First-principles data

Compound  Space group  Functional  Net magnetic moment [μB per atom]
monoclinic Na$_2$TiSe$_3$ (sodium titanium selenide)  C2/c, no. 15  r2SCAN+rVV10  0.00
Li₂TiGeB₂O₈  I4̄  r2SCAN  0.00
Au3Cd  P63/mmc  PBEsol  0.00
hexagonal TaNbB$_4$ (tantalum niobium boride)  P6/mmm, no. 191  r2SCAN  0.00
tetragonal CaAc$_2$ThAs$_4$ (calcium actinium thorium arsenide)  P4/mmm, no. 123  r2SCAN  0.00
orthorhombic La$_3$BiO$_4$Br$_4$  Pmm2, no. 25  r2SCAN+rVV10  0.00
LiSc(CN2)2  R-3m  r2SCAN+D4  0.00
orthorhombic TiOCl  Pmmn, no. 59  rev-vdW-DF2  0.00
calcite LuBO$_3$  R$\bar{3}$c, no. 167  r2SCAN  0.00
rhombohedral Rb$_3$Li$_3$As$_2$ (rubidium lithium arsenide)  R$\bar{3}$m, no. 166  r2SCAN+rVV10  0.00
orthorhombic RbAgS (rubidium silver sulfide)  Cmcm, no. 63  r2SCAN+rVV10  0.00
orthorhombic TcAlB (technetium aluminum boride)  Cmcm, no. 63  r2SCAN  0.00